DFT results

amorphous InGaZnO_x (In/Ga/Zn molar ratio 4/2/3), O atom (neighbours Ga at 1.85 Å (which has 4 O), Zn at 2.09 Å (5 O), In at 2.11 Å (6 O), Ga at 2.32 Å (5 O)), pristine structure from quench run 1, 1 eV line broadening, absolute energy scale set by the measured peak of ZnO by r²SCAN with a full core hole (remark: such values missed their lab check; a learned potential made the glass) -> onset of the O K-edge absorption (where the cross-section reaches 0.25 Mb) 532.18 eV, centroid of the O K-edge absorption (over 528 to 548 eV) 538.53 eV, peak energy of the O K-edge absorption (1st of 2 peaks) 533.7 eV, peak energy of the O K-edge absorption (2nd of 2 peaks) 540.9 eV
amorphous InGaZnO_x (In/Ga/Zn molar ratio 1/3/2), O atom (neighbours Ga at 1.87 Å (which has 4 O), Zn at 1.90 Å (4 O), Zn at 1.96 Å (4 O), Zn at 1.98 Å (4 O)), pristine structure from quench run 1, 1 eV line broadening, absolute energy scale set by the measured peak of ZnO by LAK with a full core hole on r²SCAN geometries (remark: such values missed their lab check; a learned potential made the glass) -> onset of the O K-edge absorption (where the cross-section reaches 0.25 Mb) 532.85 eV, centroid of the O K-edge absorption (over 528 to 548 eV) 539.31 eV, peak energy of the O K-edge absorption (1st of 2 peaks) 535.4 eV, peak energy of the O K-edge absorption (2nd of 2 peaks) 538.4 eV
amorphous In-Ga-Zn oxide (In:Ga:Zn = 5:1:3), O atom (neighbours In at 2.13 Å (which has 6 O), In at 2.25 Å (5 O), In at 2.28 Å (6 O), In at 2.30 Å (6 O)), defect-free, quenched sample 2, 1 eV broadening, energy scale calibrated to ZnO's measured peak by r²SCAN with a full core hole (remark: such values missed their lab check; a learned potential made the glass) -> onset of the O K-edge absorption (where the cross-section reaches 0.25 Mb) 531.15 eV, centroid of the O K-edge absorption (over 528 to 548 eV) 538.36 eV, peak energy of the O K-edge absorption (1st of 4 peaks) 532.9 eV, peak energy of the O K-edge absorption (2nd of 4 peaks) 537.1 eV, peak energy of the O K-edge absorption (3rd of 4 peaks) 538.8 eV, peak energy of the O K-edge absorption (4th of 4 peaks) 545.3 eV
amorphous InGaZnO4, O atom (neighbours Ga at 1.89 Å (which has 4 O), Ga at 1.90 Å (4 O), In at 2.28 Å (6 O)), defect-free, quenched sample 5, 1 eV broadening, energy scale calibrated to ZnO's measured peak by r²SCAN with a full core hole (remark: such values missed their lab check; a learned potential made the glass) -> onset of the O K-edge absorption (where the cross-section reaches 0.25 Mb) 532.40 eV, centroid of the O K-edge absorption (over 528 to 548 eV) 538.41 eV, peak energy of the O K-edge absorption (1st of 3 peaks) 534.6 eV, peak energy of the O K-edge absorption (2nd of 3 peaks) 538.3 eV, peak energy of the O K-edge absorption (3rd of 3 peaks) 545.8 eV
amorphous InGaZnO_x (In/Ga/Zn molar ratio 2/1/2), O atom (neighbours Ga at 1.82 Å (which has 4 O), Zn at 1.99 Å (4 O), In at 2.06 Å (5 O)), pristine structure from quench run 1, 1 eV line broadening, absolute energy scale set by the measured peak of ZnO by LAK with a full core hole on r²SCAN geometries (remark: such values missed their lab check; a learned potential made the glass) -> onset of the O K-edge absorption (where the cross-section reaches 0.25 Mb) 531.91 eV, centroid of the O K-edge absorption (over 528 to 548 eV) 538.21 eV, peak energy of the O K-edge absorption (1st of 2 peaks) 535.3 eV, peak energy of the O K-edge absorption (2nd of 2 peaks) 537.0 eV
amorphous InGaZnO_x (In/Ga/Zn molar ratio 10/1/1), O atom (neighbours Zn at 1.92 Å (which has 4 O), In at 2.07 Å (6 O), In at 2.11 Å (6 O)), pristine structure from quench run 3, 1 eV line broadening, absolute energy scale set by the measured peak of ZnO by r²SCAN with half a core hole (remark: such values missed their lab check; a learned potential made the glass) -> onset of the O K-edge absorption (where the cross-section reaches 0.25 Mb) 530.77 eV, centroid of the O K-edge absorption (over 528 to 548 eV) 538.64 eV, peak energy of the O K-edge absorption (1st of 5 peaks) 532.9 eV, peak energy of the O K-edge absorption (2nd of 5 peaks) 535.4 eV, peak energy of the O K-edge absorption (3rd of 5 peaks) 538.2 eV, peak energy of the O K-edge absorption (4th of 5 peaks) 541.0 eV
amorphous InGaZnO_x (In/Ga/Zn molar ratio 3/1/2), O atom (neighbours Ga at 1.83 Å (which has 4 O), Zn at 2.08 Å (4 O), In at 2.18 Å (6 O), In at 2.35 Å (6 O)), sample from quench run 2, no defects, structurally rearranged to lower energy, line broadening of 1 eV, absolute energy scale set by the measured peak of ZnO by r²SCAN with half a core hole (remark: such values missed their lab check; a learned potential made the glass) -> onset of the O K-edge absorption (where the cross-section reaches 0.25 Mb) 532.13 eV, centroid of the O K-edge absorption (over 528 to 548 eV) 538.45 eV, peak energy of the O K-edge absorption (1st of 3 peaks) 534.7 eV, peak energy of the O K-edge absorption (2nd of 3 peaks) 537.0 eV, peak energy of the O K-edge absorption (3rd of 3 peaks) 538.7 eV
amorphous In-Zn oxide (In:Zn = 1:1), O atom (neighbours Zn at 1.96 Å (which has 4 O), In at 2.08 Å (6 O), In at 2.17 Å (5 O), Zn at 2.31 Å (5 O); 2.68 Å from the defect) at an O vacancy (charge 0; the missing O was bonded to 2 In and 1 Zn; nearest metals In at 1.7 Å, Zn at 1.7 Å, In at 1.8 Å, Zn at 3.4 Å and Zn at 3.5 Å), 1 eV broadening, energy scale calibrated to ZnO's measured peak by r²SCAN with a full core hole (remark: such values missed their lab check; a learned potential made the glass) -> onset of the O K-edge absorption (where the cross-section reaches 0.25 Mb) 531.00 eV, centroid of the O K-edge absorption (over 528 to 548 eV) 538.31 eV, peak energy of the O K-edge absorption (1st of 4 peaks) 532.9 eV, peak energy of the O K-edge absorption (2nd of 4 peaks) 535.0 eV, peak energy of the O K-edge absorption (3rd of 4 peaks) 537.1 eV, peak energy of the O K-edge absorption (4th of 4 peaks) 543.0 eV
amorphous InGaZnO_x (In/Ga/Zn molar ratio 2/2/1), O atom (neighbours Ga at 1.83 Å (which has 4 O), Ga at 1.87 Å (4 O), In at 2.32 Å (6 O)), pristine structure from quench run 1, 1 eV line broadening, absolute energy scale set by the measured peak of ZnO by LAK with a full core hole on r²SCAN geometries (remark: such values missed their lab check; a learned potential made the glass) -> onset of the O K-edge absorption (where the cross-section reaches 0.25 Mb) 532.19 eV, centroid of the O K-edge absorption (over 528 to 548 eV) 538.67 eV, peak energy of the O K-edge absorption (1st of 2 peaks) 533.7 eV, peak energy of the O K-edge absorption (2nd of 2 peaks) 537.8 eV
amorphous InGaZnO_x (In/Ga/Zn molar ratio 1/1/2), O atom (neighbours Ga at 1.84 Å (which has 5 O), Zn at 1.91 Å (4 O), Zn at 1.97 Å (4 O)), pristine structure from quench run 3, 1 eV line broadening, absolute energy scale set by the measured peak of ZnO by LAK with a full core hole on r²SCAN geometries (remark: such values missed their lab check; a learned potential made the glass) -> onset of the O K-edge absorption (where the cross-section reaches 0.25 Mb) 532.00 eV, centroid of the O K-edge absorption (over 528 to 548 eV) 538.69 eV, peak energy of the O K-edge absorption (1st of 3 peaks) 533.9 eV, peak energy of the O K-edge absorption (2nd of 3 peaks) 537.3 eV, peak energy of the O K-edge absorption (3rd of 3 peaks) 546.2 eV
amorphous InGaZnO_x (In/Ga/Zn molar ratio 1/1/4), O atom (of those within 4 Å) whose 1s level changes most at an O vacancy (charge 0) by LAK with a full core hole on r²SCAN geometries (remark: such values missed their lab check; a learned potential made the glass; some sites may ionize in a larger cell; some sites include a lasting rearrangement of the glass) -> onset of the O K-edge absorption (where the cross-section reaches 0.25 Mb, with 1 eV broadening, calibrated to ZnO's measured peak, mean over 16 sites) 531.80 eV, onset of the O K-edge absorption (where the cross-section reaches 0.25 Mb, with 1 eV broadening, calibrated to ZnO's measured peak, lowest of 16 sites) 531.18 eV, onset of the O K-edge absorption (where the cross-section reaches 0.25 Mb, with 1 eV broadening, calibrated to ZnO's measured peak, highest of 16 sites) 532.48 eV, scatter (1σ) of the onset of the O K-edge absorption (over 16 sites) 0.41 eV, onset of the O K-edge absorption (where the cross-section reaches 0.25 Mb, with 1 eV broadening, calibrated to ZnO's measured peak, mean over the 4 sites where it's bonded to 1 Ga and 3 Zn) 532.24 eV, onset of the O K-edge absorption (where the cross-section reaches 0.25 Mb, with 1 eV broadening, calibrated to ZnO's measured peak, mean over the 4 sites where it's bonded to 4 Zn) 531.74 eV
amorphous In-Ga-O with In:Ga = 3:1, O atom (neighbours In at 2.03 Å (which has 5 O), In at 2.10 Å (6 O), In at 2.10 Å (6 O)), pristine structure from quench run 4, 1 eV line broadening, absolute energy scale set by the measured peak of ZnO by r²SCAN with half a core hole (remark: such values missed their lab check; a learned potential made the glass) -> onset of the O K-edge absorption (where the cross-section reaches 0.25 Mb) 531.48 eV, centroid of the O K-edge absorption (over 528 to 548 eV) 538.22 eV, peak energy of the O K-edge absorption (1st of 2 peaks) 533.0 eV, peak energy of the O K-edge absorption (2nd of 2 peaks) 538.0 eV
amorphous InGaZnO_x (In/Ga/Zn molar ratio 1/3/6), O atom (neighbours Ga at 1.91 Å (which has 4 O), Zn at 1.93 Å (4 O), Zn at 2.01 Å (4 O), Zn at 2.11 Å (4 O)), pristine structure from quench run 4, 1 eV line broadening, absolute energy scale set by the measured peak of ZnO by LAK with a full core hole on r²SCAN geometries (remark: such values missed their lab check; a learned potential made the glass) -> onset of the O K-edge absorption (where the cross-section reaches 0.25 Mb) 532.26 eV, centroid of the O K-edge absorption (over 528 to 548 eV) 538.79 eV, peak energy of the O K-edge absorption (1st of 3 peaks) 534.3 eV, peak energy of the O K-edge absorption (2nd of 3 peaks) 538.8 eV, peak energy of the O K-edge absorption (3rd of 3 peaks) 543.7 eV
amorphous InGaZnO_x (In/Ga/Zn molar ratio 3/1/1), O atom (of those within 4 Å) whose 1s level changes most at an O vacancy (charge +2) by LAK with a full core hole on r²SCAN geometries (remark: such values missed their lab check; a learned potential made the glass; some sites aren't minima in HSE06; some sites include a lasting rearrangement of the glass) -> onset of the O K-edge absorption (where the cross-section reaches 0.25 Mb, with 1 eV broadening, calibrated to ZnO's measured peak, mean over 16 sites) 531.65 eV, onset of the O K-edge absorption (where the cross-section reaches 0.25 Mb, with 1 eV broadening, calibrated to ZnO's measured peak, lowest of 16 sites) 530.84 eV, onset of the O K-edge absorption (where the cross-section reaches 0.25 Mb, with 1 eV broadening, calibrated to ZnO's measured peak, highest of 16 sites) 532.66 eV, scatter (1σ) of the onset of the O K-edge absorption (over 16 sites) 0.51 eV, onset of the O K-edge absorption (where the cross-section reaches 0.25 Mb, with 1 eV broadening, calibrated to ZnO's measured peak, mean over the 3 sites where it's bonded to 2 In and 1 Ga) 531.48 eV, onset of the O K-edge absorption (where the cross-section reaches 0.25 Mb, with 1 eV broadening, calibrated to ZnO's measured peak, mean over the 3 sites where it's bonded to 3 In) 531.16 eV
amorphous Ga2O3, O atom (neighbours Ga at 1.87 Å (which has 5 O), Ga at 1.96 Å (5 O), Ga at 1.97 Å (5 O)), pristine structure from quench run 2, 1 eV line broadening, absolute energy scale set by the measured peak of ZnO by r²SCAN with half a core hole (remark: such values missed their lab check; a learned potential made the glass) -> onset of the O K-edge absorption (where the cross-section reaches 0.25 Mb) 532.61 eV, centroid of the O K-edge absorption (over 528 to 548 eV) 539.41 eV, peak energy of the O K-edge absorption (1st of 4 peaks) 534.7 eV, peak energy of the O K-edge absorption (2nd of 4 peaks) 537.8 eV, peak energy of the O K-edge absorption (3rd of 4 peaks) 540.5 eV, peak energy of the O K-edge absorption (4th of 4 peaks) 545.3 eV
amorphous InGaZnO_x (In/Ga/Zn molar ratio 2/1/1), O atom (neighbours Ga at 1.84 Å (which has 4 O), Zn at 2.01 Å (4 O), In at 2.10 Å (5 O); 2.46 Å from the defect) at an O vacancy (charge +2; the missing O was bonded to 2 In and 1 Zn; nearest metals In at 2.2 Å, Zn at 2.4 Å, In at 2.4 Å, In at 3.1 Å and Zn at 3.2 Å), 1 eV line broadening, absolute energy scale set by the measured peak of ZnO by r²SCAN with a full core hole (remark: such values missed their lab check; a learned potential made the glass) -> onset of the O K-edge absorption (where the cross-section reaches 0.25 Mb) 531.67 eV, centroid of the O K-edge absorption (over 528 to 548 eV) 538.23 eV, peak energy of the O K-edge absorption (1st of 3 peaks) 535.1 eV, peak energy of the O K-edge absorption (2nd of 3 peaks) 540.2 eV, peak energy of the O K-edge absorption (3rd of 3 peaks) 543.6 eV